LDA on r2SCAN+rVV10 geometries gives a polar Pca2_1 Hf0.5Zr0.5O2(001) slab between the Ti faces of two TiN(111) electrodes shorted together (8 cation planes thick, ordered alloy, rock-salt TiN strained to fit the film, abrupt single-domain model, polarization counted from cubic fluorite, with Ru in place of the metal of the electrode's first plane at its top interface, at the bottom electrode) (remark: the same calculation in r2SCAN+rVV10 missed its lab check; includes any change in the interface's bonding) an electron barrier change ΔΦ_n upon polarization switching (away from the electrode minus toward it) of 0.64 eV.